Simulation summary

YMnGaO5 (Pbam)
functional: r2SCAN+U
field gradient Vzz (Ga): 6.24 ×10²¹ V/m²
field gradient's asymmetry (Ga): 0.07
quadrupole coupling size (Ga): 25.8 MHz
highest NQR line (Ga): 12.9 MHz

monoclinic AgF₆Ti (C2/m, #12)
functional: r2SCAN+rVV10
field gradient Vzz (Ag): -22.0 ×10²¹ V/m²
field gradient's asymmetry (Ag): 0.07
field gradient Vzz (Ti): -5.85 ×10²¹ V/m²
field gradient's asymmetry (Ti): 0.08
quadrupole coupling size (Ti): 34.9 MHz
highest NQR line (Ti): 7.48 MHz

monoclinic As₃BiSe₂Y₆ (C2/m, #12)
functional: r2SCAN+rVV10
field gradient Vzz (Bi): 3.83 ×10²¹ V/m²
field gradient's asymmetry (Bi): 0.39
quadrupole coupling size (Bi): 39.1 MHz
highest NQR line (Bi): 6.43 MHz
field gradient Vzz (Se): -1.32 ×10²¹ V/m²
field gradient's asymmetry (Se): 0.12

hexagonal Hf₆Sn₂Zn (P6̄2m, #189)
functional: r2SCAN
field gradient Vzz (Zn): -3.02 ×10²¹ V/m²
field gradient's asymmetry (Zn): 0.00
quadrupole coupling size (Zn): 8.90 MHz
highest NQR line (Zn): 2.67 MHz
field gradient Vzz (Sn): 8.20 ×10²¹ V/m²
field gradient's asymmetry (Sn): 0.00

tetragonal BaNa₂S₄Sn (I4̄2m, #121)
functional: r2SCAN+rVV10
field gradient Vzz (Na): 2.02 ×10²¹ V/m²
field gradient's asymmetry (Na): 0.00
quadrupole coupling size (Na): 5.07 MHz
highest NQR line (Na): 2.53 MHz
field gradient Vzz (Ba): -4.96 ×10²¹ V/m²
field gradient's asymmetry (Ba): 0.00

monoclinic BrCl₃Sn₂ (C2/m, #12)
functional: r2SCAN+rVV10
field gradient Vzz (Br): -18.7 ×10²¹ V/m²
field gradient's asymmetry (Br): 0.14
quadrupole coupling size (Br): 140 MHz
highest NQR line (Br): 70.2 MHz

trigonal Bi₂CNSc₄ (P3̄m1, #164)
functional: r2SCAN
field gradient Vzz (C): 0.58 ×10²¹ V/m²
field gradient's asymmetry (C): 0.00
field gradient Vzz (Bi): -72.6 ×10²¹ V/m²
field gradient's asymmetry (Bi): 0.00
quadrupole coupling size (Bi): 741 MHz
highest NQR line (Bi): 124 MHz

tetragonal InRu₂Sn (P4/mmm, #123)
functional: r2SCAN
field gradient Vzz (Ru): -0.14 ×10²¹ V/m²
field gradient's asymmetry (Ru): 0.00
quadrupole coupling size (Ru): 1.54 MHz
highest NQR line (Ru): 0.461 MHz
field gradient Vzz (In): 1.70 ×10²¹ V/m²
field gradient's asymmetry (In): 0.00

C19H16BrP (P21)
functional: r2SCAN+rVV10
field gradient Vzz (P): -11.6 ×10²¹ V/m²
field gradient's asymmetry (P): 0.05
field gradient Vzz (Br): 74.2 ×10²¹ V/m²
field gradient's asymmetry (Br): 0.13
quadrupole coupling size (Br): 554 MHz
highest NQR line (Br): 278 MHz

tetragonal FeIr₆Mn (P4/mmm, #123)
functional: r2SCAN
field gradient Vzz (Mn): -1.09 ×10²¹ V/m²
field gradient's asymmetry (Mn): 0.00
quadrupole coupling size (Mn): 8.70 MHz
highest NQR line (Mn): 2.61 MHz
field gradient Vzz (Fe): -0.58 ×10²¹ V/m²
field gradient's asymmetry (Fe): 0.00

orthorhombic Ba₃Si₂ (Cmmm, #65)
functional: r2SCAN
field gradient Vzz (Si): -3.30 ×10²¹ V/m²
field gradient's asymmetry (Si): 1

monoclinic MnNa₂PuS₄ (P2/m, #10)
functional: r2SCAN
field gradient Vzz (Mn): 0.93 ×10²¹ V/m²
field gradient's asymmetry (Mn): 0.11
quadrupole coupling size (Mn): 7.41 MHz
highest NQR line (Mn): 2.22 MHz